DFT results

Calculations on PaOsAl2 (Fm-3m) with DFT-r2SCAN yield an E_f of -0.15 eV per atom.